First-principles data

When Ba₄Ti₂PtO₁₀ (space group Cmce, no. 64) (+3% strain along [010], no Poisson relaxation) is calculated with DFT-HSE06, the calculated VBM–CBM gap is 3.7 eV.